Simulation summary

DD-PBE0 on HSE06 geometries run on baddeleyite (ZrO2), rhodium at the zirconium position, charge +2, spin 3/2, about C1 symmetry, nucleus: O with 4 Zr at 2.16 to 2.32 Å, 4.81 Å from the atom with the most spin (remark: a lower, rearranged state exists) finished: ¹⁷O isotropic hyperfine coupling constant = -1.79 MHz, electron–nuclear dipolar coupling constant T for ¹⁷O (A∥ = A_iso + 2T) = -1.56 MHz, electric quadrupole interaction constant eQV_zz/h of O-17 = -0.75 MHz, Voronoi atomic spin population ρ = 0.024 electrons
r2SCAN on HSE06 geometries run on monoclinic Ga2O3, iron at the gallium position adjacent to germanium at the gallium position, charge 0, spin 2, on the Ga site with 4 O at a mean 1.84 Å and the Ga site with 6 O at a mean 2.00 Å, about C1 symmetry, nucleus: O with 2 Ga at 1.81 Å and 1 Fe at 2.00 Å, 2.0 Å from the atom with the most spin (remark: in a test radical the isotropic part was over 25% off the all-electron value) finished: ¹⁷O isotropic hyperfine coupling constant = -16.5 MHz, electron–nuclear dipolar coupling constant T for ¹⁷O (A∥ = A_iso + 2T) = -1.26 MHz
HSE run on tetragonal SrTiO3 [I4/mcm], magnesium at the titanium position adjacent to an oxygen monovacancy, charge +1, spin 1/2, on the O site with 4 Sr and 2 Ti at a mean 2.49 Å, about C1 symmetry, nucleus: O with 2 Ti at 1.93 to 2.02 Å and 3 Sr at 2.65 to 2.85 Å, 2.85 Å from the atom with the most spin (remark: this charge is never the stable one; some of the distortion may be the host's own) finished: ¹⁷O isotropic hyperfine coupling constant = -5.44 MHz, electron–nuclear dipolar coupling constant T for ¹⁷O (A∥ = A_iso + 2T) = -5.61 MHz, electric quadrupole interaction constant eQV_zz/h of O-17 = -1.45 MHz, nuclear quadrupole coupling asymmetry η = 0.59, Voronoi atomic spin population ρ = 0.032 electrons, site-projected net spin of s character (PAW sphere) = 0.001 electrons
r2SCAN on HSE06 geometries run on 4H-SiC, silicon on the carbon site adjacent to an oxygen interstitial, 4H polytype, charge +1, spin 1/2, on the quasi-cubic site of C, about C1 symmetry, nucleus: O with 3 Si at 1.63 to 1.96 Å, part of the defect, 1.63 Å from the atom with the most spin (remark: this charge is never the stable one; in a test radical the isotropic part was over 25% off the all-electron value) finished: ¹⁷O isotropic hyperfine coupling constant = -81.0 MHz, electron–nuclear dipolar coupling constant T for ¹⁷O (A∥ = A_iso + 2T) = -12.1 MHz